First-principles data

With PBEsol, we obtain for NaMnVF6 (P42nm) a density of states within about 0.4 eV of the Fermi energy of 0.458 states/eV per atom, a near-E_F spin polarization of 100 % and a highest spin moment of any atom of 4.110 μ_B.
Calculations on Si6GeC5 (P31m) (-3% uniaxial strain along [11-20]) with PBE yield a volume per atom of 11.7 Å3/atom.